{"compound": "InAl3P4", "space_group": "P-43m", "system": "interstitial K, an ordered alloy", "method": "DD-RSH-CAM", "distance from the K atom to its nearest neighbour, Al (charge +1) [Å]": 2.68}